Calculated properties

At the transition-state theory on optB88-vdW//r2SCAN+rVV10 level, the reaction O-[C3H9Si]* + HfCp(OMe)3 → O-Hf(C5H5)(OMe)2* + [C3H9Si]OMe (HfCp(OMe)3 = (cyclopentadienyl)trimethoxohafnium) at a full inhibitor layer of (dimethylamino)trimethylsilane (bound by SiMe3(NMe2) + H* → SiC3H9* + C2H7N; 2.5 per nm²) on amorphous HfO2 with 6.7 OH per 100 Å² of surface (1.19 nm² cell, gas at 10 Pa) (remark: not checked against measurements; from a constrained structure, not a true saddle; one patch of a glass that a learned potential made; with estimated vibrations) shows a lg(k/s⁻¹) for the reaction starting from the adsorbed state, 250 °C of -5.3.

At the transition-state theory on HSE06-D3(BJ)//r2SCAN+rVV10 level, the reaction O-H* + Ru(tmm)(CO)3 → O-Ru(CO)3(tmm·H)* (Ru(tmm)(CO)3 = tricarbonyl(trimethylenemethane)ruthenium) at a full inhibitor layer of (dimethylamino)trimethylsilane (bound by SiMe3(NMe2) → SiC3H9* + C2H6N*; 0.7 per nm²) on dried a-SiO2 with strained, exposed Si sites and 1.4 free OH/nm² (1.45 nm² cell, gas at 10 Pa) (remark: not checked against measurements; one patch of a glass that a learned potential made; the product can fall back, so it assumes a further step that takes 1 s; the slab has a lower form; with estimated vibrations) shows a log10(r_net / s⁻¹) per site at 150 °C, competing reactions neglected of -7.1, a log10(r_net / s⁻¹) per site at 250 °C, competing reactions neglected of -7.7 and a log10(r_net / s⁻¹) per site at 350 °C, competing reactions neglected of -8.6.

At the transition-state theory on r2SCAN+rVV10 level, the reaction C7H5O2* → C7H5O* + O* at a full inhibitor layer of benzoic acid (bound by PhCOOH → C7H5O2* + ½ H2; 5.6 per nm²) on clean TiN(100) (1.78 nm² cell) (remark: this method missed its lab check on layers' densities and losses; with estimated vibrations) shows an activation energy of the forward reaction from the local Arrhenius slope at 250 °C of 2.68 eV, a log10(A/s⁻¹) for the forward reaction at 250 °C of 13.2, a decadic logarithm of the rate constant for the forward step in s⁻¹ at 250 °C of -12.6 and a log10 of the forward rate per site in s⁻¹ at 250 °C, ignoring the reverse reaction of -12.6.